First-principles data

With harmonic transition-state theory on RPBE//rev-vdW-DF2, we obtain for H2O* + O* -> 2 OH* on Rh(211), O precoverage 7.5 per nm² (supercell area of 1.07 nm²) (remark: the layer rearranges into a higher form than its reference, and a lower one may exist) a log10 of the forward rate constant in s⁻¹ at 200 °C, per site at unit coverages of 9.9, a log10 of the forward rate constant in s⁻¹ at 300 °C, per site at unit coverages of 10.2, a log10 of the forward rate constant in s⁻¹ at 400 °C, per site at unit coverages of 10.5 and a base-10 logarithm of the per-site reverse rate constant in s⁻¹ at 300 °C and unit coverages of 5.6.
With harmonic transition-state theory on r2SCAN+rVV10//rev-vdW-DF2, we obtain for the reaction cyclo[CH(Si)CHCHCHCH]* → (Cp)* + Si* on Si/Ti-terminated Ti5Si3(0001) (remark: the same calculation in rev-vdW-DF2 missed its lab check on barriers; run without spin, with rev-vdW-DF2's change with spin added; the program warned about an electronic state) a log₁₀ of the forward rate constant k_f (s⁻¹) at 200 °C of 12.3, a log₁₀ of the forward rate constant k_f (s⁻¹) at 300 °C of 12.4, a log₁₀ of the forward rate constant k_f (s⁻¹) at 400 °C of 12.5 and a base-10 logarithm of the per-site reverse rate constant in s⁻¹ at 300 °C and unit coverages of 2.5.
With harmonic transition-state theory on RPBE//rev-vdW-DF2, we obtain for the reaction MoO2(acac)2* → MoO(acac)2* + O* on Mo(321) precovered with 1.2 acac per nm² (1.67 nm² cell, acac: acetylacetonate) (remark: the saddle has no imaginary mode on a rigid slab; may be too fast, as any rise to the separated fragments isn't counted) a log₁₀ of the forward rate constant k_f (s⁻¹) at 200 °C of 13.0, a log₁₀ of the forward rate constant k_f (s⁻¹) at 300 °C of 13.1, a log₁₀ of the forward rate constant k_f (s⁻¹) at 400 °C of 13.1 and a log10 of the probability of reaction per impinging gas molecule at 300 °C, provided the layer does not block it of 0.0.
With harmonic transition-state theory on optB88-vdW//rev-vdW-DF2, we obtain for CHCCCHO* dissociation to CHCCCO* + H* at the (100) surface of iridium (remark: the same calculation in rev-vdW-DF2 missed its lab check on barriers) a log₁₀ of the forward rate constant k_f (s⁻¹) at 200 °C of 8.1, a log₁₀ of the forward rate constant k_f (s⁻¹) at 300 °C of 9.1, a log₁₀ of the forward rate constant k_f (s⁻¹) at 400 °C of 9.8 and a base-10 logarithm of the per-site reverse rate constant in s⁻¹ at 300 °C and unit coverages of 5.9.
With harmonic transition-state theory on optB88-vdW//rev-vdW-DF2, we obtain for the reaction Zr(N(CH3)2)2* + H* → Zr(N(CH3)2)* + HN(CH3)2* on Al-terminated D023-ZrAl3(110) (remark: the same calculation in rev-vdW-DF2 missed its lab check on barriers; the saddle is only one stage's, and another may be higher; DFT didn't follow the whole path) a log10 of the forward rate constant in s⁻¹ at 200 °C, per site at unit coverages of -2.9, a log10 of the forward rate constant in s⁻¹ at 300 °C, per site at unit coverages of 0.1, a log10 of the forward rate constant in s⁻¹ at 400 °C, per site at unit coverages of 2.2 and a base-10 logarithm of the per-site reverse rate constant in s⁻¹ at 300 °C and unit coverages of 6.7.
Calculations on the reaction SiH2Cl2* → SiHCl2* + H* on Ni/Si-terminated NiSi(111) precovered with 1.7 CH2CHCH2 per nm² (1.16 nm² cell) with harmonic transition-state theory on rev-vdW-DF2 (remark: this method missed its lab check on clean surfaces' barriers; the saddle is mainly another motion than the bond's breaking) yield a log₁₀ of the forward rate constant k_f (s⁻¹) at 200 °C of 10.2, a log₁₀ of the forward rate constant k_f (s⁻¹) at 300 °C of 10.5, a log₁₀ of the forward rate constant k_f (s⁻¹) at 400 °C of 10.6, a base-10 logarithm of the per-site reverse rate constant in s⁻¹ at 300 °C and unit coverages of -0.3 and a log10 of the probability of reaction per impinging gas molecule at 300 °C, provided the layer does not block it of -1.9.
Calculations on the reaction Cu(P(CH3)3)(Cp)* → Cu(cyclo[CCHCHCHCH])(P(CH3)3)* + H* on Al-terminated θ-CuAl2(001) precovered with 3.3 (Cp) per nm² (supercell area of 1.83 nm²) with harmonic transition-state theory on r2SCAN+rVV10//rev-vdW-DF2 (remark: the same calculation in rev-vdW-DF2 missed its lab check on clean surfaces' barriers; the surface itself rearranges; the layer rearranges into a higher form than its reference, and a lower one may exist; the search may have missed a lower arrangement of the layer; may be too fast, as any rise to the separated fragments isn't counted) yield a log₁₀ of the forward rate constant k_f (s⁻¹) at 200 °C of 2.4, a log₁₀ of the forward rate constant k_f (s⁻¹) at 300 °C of 3.9 and a log₁₀ of the forward rate constant k_f (s⁻¹) at 400 °C of 5.0.
Calculations on splitting of chemisorbed CH2CCH into adsorbed CH2CC and a hydrogen adatom on Al-terminated Ni2Al3(10-11) with harmonic transition-state theory on r2SCAN+rVV10//rev-vdW-DF2 (remark: the same calculation in rev-vdW-DF2 missed its lab check on barriers) yield a log₁₀ of the forward rate constant k_f (s⁻¹) at 200 °C of -2.3, a log₁₀ of the forward rate constant k_f (s⁻¹) at 300 °C of 0.5, a log₁₀ of the forward rate constant k_f (s⁻¹) at 400 °C of 2.4 and a base-10 logarithm of the per-site reverse rate constant in s⁻¹ at 300 °C and unit coverages of 3.7.